Simulation summary

When CsRbSiO3 [C2/m] is calculated with r2SCAN shifted to the HSE06 gap, the n (E ∥ b, λ = 589 nm) is 1.62, the refractive index along c* at a wavelength of 589 nm is 1.63 and the n (E ∥ a, λ = 589 nm) is 1.64.
When BaPbSr [Pnma] is calculated with r²SCAN, the V/N is 42 Å³ per atom.
We ran r²SCAN on As2NiTi [Pnma] and found that its unscreened plasma frequency is 2.93 eV, its rms electron group velocity at EF is 3.19 ×10⁵ m/s, its product of resistivity and mean free path is 19.2 ×10⁻¹⁶ Ω m², its minimum unscreened plasma frequency is 2.31 eV, its largest principal plasma frequency is 3.70 eV and its electrical resistivity times electron mean free path (ρ·λ) for transport along the best axis is 13.1 ×10⁻¹⁶ Ω m².
When A15 SnZr3 is calculated with r²SCAN, the unscreened plasma frequency is 3.56 eV, the rms electron group velocity at EF is 3.31 ×10⁵ m/s, the product of resistivity and mean free path is 13.6 ×10⁻¹⁶ Ω m² and the current spin polarization is 19 %.
We ran r²SCAN on La2IrZn2 [C2/m] and found that its real permittivity ε′ at 633 nm is -6.3 and its optical dielectric constant (imaginary part, 633 nm) is 15.
We ran r²SCAN on Ag5RbSe3 [P4/nbm] and found that its ratio of absorption cross-section to particle volume for a small sphere suspended in water at wavelengths of 400 to 700 nm is 6.4 μm²/μm³ and its ratio of absorption cross-section to particle volume for a small sphere suspended in water at wavelengths of 700 to 1350 nm is 2.3 μm²/μm³.
We ran r²SCAN on InY5 [Cm] and found that its density of electronic states at εF is 0.64 per eV per atom.
When InO6SbZn2 [R3] is calculated with r²SCAN, the average Bader volume of Zn is 9.4 Å3, the average Bader volume of In is 11.5 Å3, the average Bader volume of Sb is 9.1 Å3 and the average Bader volume of O is 12.3 Å3.
We ran r²SCAN on MgPdSi2 [P21/m] and found that its average Bader volume of Mg is 6.3 Å3, its average Bader volume of Pd is 22.9 Å3 and its average Bader volume of Si is 18.3 Å3.
We ran GW (G0W0@r2SCAN) on H4K2Pt [P42/mnm] and found that its calculated minimum direct band gap is 5.80 eV, its quasiparticle residue at the top of the valence band is 0.78, its QP weight at the CBM is 0.84, its calculated band gap including spin-orbit coupling is 5.46 eV and its calculated minimum vertical band gap in the presence of SOC is 5.48 eV.
When Sc4RuCu3 [P4/mmm] is calculated with r²SCAN, the elastic constant C11 is 171 GPa, the elastic constant C12 is 81.0 GPa, the elastic constant C13 is 74.7 GPa, the elastic constant C33 is 152 GPa, the elastic constant C44 is 48.6 GPa and the elastic constant C66 is 51.0 GPa.
We ran HSE06 on BaPuO4 [Pbcm] and found that its calculated band-gap energy is 2.5 eV.